First-principles data

crystal	space group	case	method	remark	result
4H-SiC	-	P_C-P_Si complex, 4H polytype, charge 0, Cs symmetry, local vibrational mode: the 2nd highest of 3, mostly of atoms other than the defect's P, in a phonon gap	r2SCAN	its lab check passed, but had no case like this	isotope shift of the harmonic wavenumber (¹³C in place of ¹²C at a C 1.82 Å from the defect's P) -7.1 cm-1
oxidative attack of aqueous HO2⁻ on the Si–Ge bond of the SiH2(GeH3)–GeH3 cluster model of SiGe	-	+1 explicit H2O, [etchant] = 1 M, multi-step oxidation mechanism	PBE0-D3(BJ)/SMD//B3LYP-D4	this method missed its lab check; the change with temperature is unreliable; with so few waters the barrier may be far off; ωB97M-V's barriers for Ge and SiGe are far above those from measured etch rates	log10 of the Eyring rate per bond in s⁻¹ (80 °C, 1 mol/L of etchant) 6.2
alpha-quartz SiO2	-	Pb_Si, charge -1, spin 1/2, about C1 symmetry, nucleus: Pb with 4 O at 2.10 to 2.18 Å, part of the defect and with the most spin	PBEsol on HSE06 geometries	-	net spin on the atom (in its Voronoi cell) 0.301 electrons
theta-Al2O3	-	N_O, at the O site with 4 Al neighbors (average distance 1.93 Å), spin moment 1 μB in the 0 charge state and 0 μB in the -1 charge state, with the 0 charge state in a metastable structure	HISS	such values missed their lab check	vertical emission energy if radiative (electron capture at charge 0) 3.33 eV; vertical photoionization energy (electron release from charge -1) 6.89 eV; vertical emission energy if radiative (hole capture at charge -1) 0.95 eV; vertical photoionization energy (hole release from charge 0) 4.51 eV
cleavage of the Si-O bond of SiH2(SiH3)-OH, a cluster model of silicon, by H₂O in aqueous solution	-	associative pathway in pure water, 3 extra explicit H2O	DLPNO-CCSD(T)/CBS//B3LYP-D4 plus ωB97M-V/SMD solvation	this method missed its lab check; the change with temperature is unreliable	log10 of the Eyring rate per bond in s⁻¹ (80 °C, in pure water) -5.0; log10 of the Eyring rate per bond in s⁻¹ (160 °C, in pure water) -3.3
wurtzite BeO	-	Li_Be-Vac_O complex, in the q = +1 charge state	r2SCAN	such values missed their lab check	initial-state O 1s binding-energy shift from the perfect crystal (mean over 2 atoms 2.2 Å from the defect's centre, the lower in value of 2 sorts there) -0.45 eV; initial-state O 1s binding-energy shift from the perfect crystal (one atom 2.2 Å from the defect's centre, the higher in value of 2 sorts there) -0.32 eV; initial-state O 1s binding-energy shift from the perfect crystal (one atom 2.5 Å from the defect's centre) 0.83 eV; initial-state O 1s binding-energy shift from the perfect crystal (mean over 2 atoms 2.8 Å from the defect's centre) 1.02 eV; initial-state O 1s binding-energy shift from the perfect crystal (mean over 2 atoms 3.4 Å from the defect's centre) 1.08 eV; initial-state O 1s binding-energy shift from the perfect crystal (one atom 4.6 Å from the defect's centre) 1.04 eV
hydroxylated (-111) surface of monoclinic ZrO2 with 4.5 bridging OH groups per nm²	-	Zr atom (in C4H11N2Zr; bonded to 2 N and C, and to 2 O of the surface) of the adsorbed product of the step O-Zr(NMe2)3* → O-Zr(NMe2)(NMeCH2)* + HNMe2 (earlier: Zr(NMe2)4 binds at O-H and loses NMe2 as HNMe2), coverage = 0.75/nm2	PBEsol ΔSCF on r²SCAN+rVV10 geometries	its lab check passed, but had no case like this; its calibration, in a metal, may not carry over; the product may have lower forms; less sure for a transition metal in a compound	core-level Zr 3d5/2 binding energy (from the vacuum level of the adsorbate-free surface, calibrated to one measured line) 184.77 eV
bare β-Mo2N(001)	-	recoil ejection of Mo from the surface, T = 0 K, cell area A = 1.44 nm², E_recoil = 7.835 eV, outward and ⊥ surface, Mo bound to 2 substrate N atoms, height −0.43 Å relative to the topmost atom, single trajectory	r²SCAN molecular dynamics	-	rise of the Mo (at 162.01 fs) 3.53 Å; rise of the Mo (at 206.92 fs) 4.02 Å
aqueous-phase oxidation of SiH2(SiH3)-SiH3 (a model cluster for silicon) by HO2⁻ at the Si-Si bond	-	extra explicit H2O: 4, etchant: 1 mol/L, path: alternative to lowest found, mechanism: multistep oxidation	DLPNO-CCSD(T)/CBS//B3LYP-D4 plus ωB97M-V/SMD solvation	this method missed its lab check	Gibbs energy barrier at 25 °C (largest rise from the reactants or any minimum reached first) 51.1 kJ/mol
Cu(dmap)2 adsorbed on Al-terminated θ-CuAl2(001) precovered with 2.7 CH3CH(CH2)CH3 per nm²	-	1.83 nm² cell, dmap: 1-dimethylamino-2-propoxide	rev-vdW-DF2	this method missed its lab check on clean surfaces; the surface itself rearranges; the layer rearranges into a higher form than its reference, and a lower one may exist; a bond is so stretched that an adsorbate may be little more than its pieces; the search may have missed a lower arrangement of the layer; the clean surface was searched harder than the layer; it binds differently on the clean surface	change in adsorption energy from the clean surface (positive if weaker) 0.77 eV
C segregated to the Σ17 (530)[001] symmetrical tilt grain boundary in body-centered cubic W	-	solute in interstitial positions, 3.42 per nm² of boundary area	r2SCAN	the solute changed the boundary's structure	shortest C-W distance 2.19 Å; Bader charge of the C solute -1.52 e; expansion normal to the boundary, relative to the clean one 0.04 Å
CH3C overlayer on the Al/Cu-terminated η2-CuAl(001) surface, indexed with b < c < a	-	simulation cell of 1.23 nm² in the surface plane	rev-vdW-DF2	-	work function (0.8 per nm²) 4.02 eV; mean Bader charge per adsorbate (0.8 per nm²) -1.60 e; work function (4.1 per nm²) 3.88 eV; mean Bader charge per adsorbate (4.1 per nm²) -1.61 e
amorphous oxide with a metal composition of In:Ga:Zn = 1:1:4	-	O atom (bonded to 2 In and 2 Zn; 2.79 Å from the defect) at an O vacancy with one H 3.6 Å away (charge -1; as H on metal; the missing O was bonded to 2 In and 2 Zn; the metals nearest to the vacant site are In at 1.8 Å, In at 2.1 Å, Zn at 2.3 Å, Zn at 2.4 Å and In at 3.5 Å)	r2SCAN	such values missed their lab check; a learned potential made the glass; it may ionize in a larger cell; metals trap two of the electrons, and in HSE06 such forms are almost never as stable as charge +1; the sign means little, as η is near 1	quadrupole coupling C_Q of ¹⁷O 3.53 MHz; field-gradient asymmetry η 0.95
the aqueous cleavage of the Si-N bond of Si(NH2)3-NH2 (a cluster model of silicon nitride) by F⁻	-	4 further explicit waters, etchant at 1 mol/L, associative path	ωB97M-V/SMD//B3LYP-D4	this method missed its lab check; ωB97M-V's Si-N barriers are far below those from measured etch rates	gas-phase electronic part of the Gibbs energy barrier at 25 °C -34.0 kJ/mol; continuum solvation part of the Gibbs energy barrier at 25 °C 20.3 kJ/mol; zero-point part of the Gibbs energy barrier at 25 °C 11.7 kJ/mol; thermal enthalpy part of the Gibbs energy barrier at 25 °C -2.8 kJ/mol; entropic (-TΔS) part of the Gibbs energy barrier at 25 °C 57.6 kJ/mol
free-standing (100) slab of antipolar orthorhombic (Pbca) Hf0.5Zr0.5O2 with 6 cation layers	-	indices in the a, b, c = 10.0, 5.2, 5.1 Å setting, Hf/Zr alternating plane by plane, after adsorption of 2 HF per side per 27 Å² cell	HSE06 on r²SCAN+rVV10 geometries	not checked against measurements	surface energy (mean of both faces, relative to the crystal and free HF at 0 K) -0.8 J/m2; energy relative to the bulk monoclinic (P21/c) phase and free HF at 0 K -169.9 meV per cation; energy of the crystal that it was cut from relative to the bulk monoclinic (P21/c) phase 55.4 meV per cation
surface step AlH(N(CH3)3)* → AlH* + N(CH3)3* on the Al/Ru-terminated RuAl(110) surface	-	-	optB88-vdW//rev-vdW-DF2	this method puts whole depositions too far uphill	reaction energy (each species adsorbed separately) 0.40 eV
zinc-blende CdTe	F-43m	I_Te-Vac_Cd complex, charge -1, atom: Te with 3 Cd at 2.77 to 2.79 Å, 2.5 Å from the defect	r2SCAN	-	Bader charge of Te (ground state) -0.52 e; change in the Bader charge of Te (from the perfect crystal) 0.08 e
amorphous HfO2 with 6.7 OH groups/nm²	-	C atom (bonded to 3 H and N; one of 4 alike) of intact adsorbed SiH2(NMe2)2, coverage = 0.84/nm2	r²SCAN ΔSCF on r²SCAN+rVV10 geometries	its lab check passed, but had no case like this; one small patch, and a learned potential made the glass	core-level C 1s binding energy (from the vacuum level of the adsorbate-free surface, calibrated to one measured line) 290.14 eV
amorphous oxide of Ga and Zn in the atomic ratio 2:1	-	Ga atom (with a share of the trapped electrons; neighbours O at 1.84, 1.92 and 1.99 Å; nearest metal Ga at 2.52 Å; 3.95 Å from the defect) at interstitial H (charge -1; as a hydroxyl; nearest metals Ga at 2.4 Å, Ga at 2.5 Å, Ga at 2.6 Å, Ga at 2.8 Å and Zn at 3.0 Å)	LAK ΔSCF on r²SCAN geometries	not checked against measurements; a learned potential made the glass; metals trap two of the electrons; includes a lasting rearrangement of the glass; without the cell's charged background, about 0.2 eV higher per unit of positive charge	core-level Ga 2p binding-energy shift (relative to its element's mean in the defect-free film) -0.27 eV
H-saturated Ge(100)-2×1 (two H per dimer, one on each Ge)	-	band of the twist of CH2 bonded to C and N (one mode per cell) at the reacting site after the step Ge-H* + Hf(NEtMe)4 → Ge-NEtMe* + HfH(NEtMe)3, lateral cell size 1.3 nm²	PBEsol	the product may have lower forms	harmonic wavenumber 1268 cm-1
uncovered (100) face of copper	-	C atom (in C2H5; bonded to 3 H and C) of the adsorbed product of the step ZnEt2 → ZnEt* + Et*, coverage = 0.99/nm2	RPBE ΔSCF on r²SCAN+rVV10 geometries	not checked against measurements; the product may have lower forms	core-level C 1s binding-energy shift (relative to C bonded to 3 H and C in gaseous ZnEt2, after adding the adsorbate-free surface's work function) -1.68 eV
Rh	Fm-3m	adsorbed atomic H on the (111) surface, H adsorbed at the close-packed B step (triangular microfacet), coordinated to 2 Rh at its upper edge and 1 at its base, one adsorbate every 8.0 Å along the step, unreconstructed stepped (332) with 12.3 Å wide terraces	r²SCAN+rVV10 on rescaled PBEsol geometries	not checked against measurements; run without spin, though the metal is nearly magnetic	energy relative to its best terrace site 0.10 eV
otherwise H-covered GaN(0001)	-	reaction N2H4(g) + Cl* → N2H3* + HCl(g) (exchange with a surface group; the molecule's H atom bonds to the surface group's Cl atom, and the rest of the molecule stays on the surface) at a surface Ga atom, H on three top atoms in four, a neighbouring Ga bears H, 1.05 nm² cell	HSE06-D3(BJ)//r²SCAN+rVV10	not checked against measurements; the barrier may be largely the molecule's release from another site; the products lie above the transition state; the saddle covers only part of the step	activation barrier (from the adsorbed state) 0.33 eV; transition-state energy (relative to the separated reactants) -1.82 eV; overall barrier (largest rise from any state to a later one, desorption included) 2.36 eV
Ru at the Mo(110)/Si-terminated 3C-SiC(111) coincidence interface	-	1 solute per 0.84 nm², 6:5 surface unit cell match, twist angle 19.5°, SiC strain 2.3% and 0.2%	PBEsol	the same calculation in r2SCAN missed its lab check; an idealized interface, with no sites tried inside the SiC; includes a transfer of charge that parted faces wouldn't have	Rice-Wang change in the work of separation per solute atom (negative if embrittling) (solute on the SiC fracture surface) 0.31 eV
clean anatase TiO2(101)	-	surface O atom (bonded to 3 Ti, and to Ti of the adsorbate; 0.5 Å below the adsorbate-free surface's top heavy atom) beside the adsorbed product of the step Ti(OiPr)4 → Ti(OiPr)3* + OiPr*, coverage = 0.86/nm2	r²SCAN ΔSCF on r²SCAN+rVV10 geometries	its lab check passed, but had no case like this; the product may have lower forms	core-level O 1s binding energy (from the vacuum level of the adsorbate-free surface, calibrated to one measured line) 536.00 eV; core-level O 1s binding-energy shift (relative to the substrate's own line) 0.42 eV; initial-state part of the O 1s shift (relative to the substrate's own line) 0.22 eV; final-state (screening) part of the O 1s shift (relative to the substrate's own line) 0.20 eV
interfacial N dangling bond backed by two Si and one Ga, with H added, in Si3N4 on the polar faces of Al0.25Ga0.75N	-	amorphous Si3N4 on Al0.25Ga0.75N(0001) (metal polarity), interface 1, 1.3 Å into the Si3N4	HSE06	one site in one model; the carrier is trapped on other atoms nearby; a lower structure may be missing; a form with H as a separate proton is probably lower; not checked against measurements	binding energy (positive if bound) relative to a free H atom (charge 0 before and after) 4.47 eV
amorphous Ga-Zn oxide (Ga:Zn = 1:5)	-	O atom (neighbours Zn at 1.98 Å (which has 4 O), Zn at 2.00 Å (4 O), Zn at 2.03 Å (4 O), Zn at 2.04 Å (4 O)), defect-free, quenched sample 4, 1 eV broadening, energy scale calibrated to ZnO's measured peak	r²SCAN with half a core hole	such values missed their lab check; a learned potential made the glass	onset of the O K-edge absorption (where the cross-section reaches 0.25 Mb) 531.89 eV; centroid of the O K-edge absorption (over 528 to 548 eV) 538.54 eV; peak energy of the O K-edge absorption (1st of 3 peaks) 535.2 eV; peak energy of the O K-edge absorption (2nd of 3 peaks) 536.9 eV; peak energy of the O K-edge absorption (3rd of 3 peaks) 542.4 eV
protonolysis reaction GaH2(CH3)(g) + H2(g) → GaH3(g) + CH4(g)	-	-	transition-state theory with Eckart tunneling on ωB97M-V//ωB97X-D3(BJ)	this method missed its lab check on rates	log10 of the reaction probability per collision (100 °C, high-pressure limit) -21.6; log10 of the reaction probability per collision (200 °C, high-pressure limit) -18.0; log10 of the reaction probability per collision (300 °C, high-pressure limit) -15.5; log10 of the reaction probability per collision (400 °C, high-pressure limit) -13.8
amorphous oxide of In and Ga in the atomic ratio 3:1	-	O atom (bonded to 2 In and 1 Ga; 3.26 Å from the defect) at an O vacancy holding one H (charge +1; as H on metal; the missing O was bonded to 2 In and 2 Ga; nearest metals Ga at 1.9 Å, In at 2.3 Å, Ga at 2.4 Å, In at 2.5 Å and Ga at 3.4 Å)	r2SCAN	not checked against measurements; a learned potential made the glass; the structure isn't a minimum in HSE06; includes a lasting rearrangement of the glass; without the cell's charged background, about 0.2 eV higher per unit of positive charge; with the core hole its sign may differ	initial-state O 1s binding-energy shift (relative to its element's mean in the defect-free film) 0.07 eV; initial-state O 1s binding-energy shift (relative to the same atom without the defect) 0.20 eV
Al3Sc	Pm-3m	randomly placed Re atoms on Al sites, c = 2.9/100 per lattice site, or 4% relative to Al sites only	PBEsol	-	density 3.56 g/cm³; volume change from the perfect crystal with as many sites (uncertain by 0.5 points or more) -0.6 %
decomposition of surface-bound Al(CH3)Cl to surface-bound AlCl and CH3 on aluminum-terminated NiAl(100)	-	-	RPBE//rev-vdW-DF2	-	activation barrier from the adsorbed reactant 0.45 eV
reaction CoCp(CO)2* → Co(cyclo[CCHCHCHCH])(CO)2* + H* on Co/Si-terminated CoSi(100) precovered with 2.6 N(CH3)2 per nm²	-	simulation cell of 1.56 nm² in the surface plane	harmonic transition-state theory on rev-vdW-DF2	this method missed its lab check on clean surfaces' barriers; an adsorbed state may be short-lived; may be too fast, as any rise to the separated fragments isn't counted	log10 of the forward rate constant in s⁻¹ (200 °C) 11.6; log10 of the forward rate constant in s⁻¹ (300 °C) 11.8; log10 of the forward rate constant in s⁻¹ (400 °C) 11.9